According to PBE, Be$_{2}$Sr (P6/mmm) has a volume per atom of 21.1 Å3/atom.

At the r²SCAN level, BiTe$_{2}$ (P$\bar{3}$m1) shows a solar absorptivity of a planar surface of 23 %, a localised surface plasmon Q factor (−ε$_{1}$/ε$_{2}$) for 250 nm light of 1.80, a reflectivity at 250 nm of 63 %, a light transmittance τ$_{v}$ of a layer of thickness 10 nm under daylight illumination of 18 % and a difference in reflectivity between polarization directions at a wavelength of 250 nm of 1 points.